B3LYP-D4/C-PCM predicts that the intermediate in the aqueous cleavage of the W-O bond of WO2(OH)-OWO2OH (a cluster model of WO3) by NH2OH (by its O) (3 further explicit waters, etchant at 1 mol/L, a path on which the metal first binds the new group; at this point: with the bond whole and a new group other than water on the metal) has a W-O distance (bond to the leaving group) of 1.922 Å.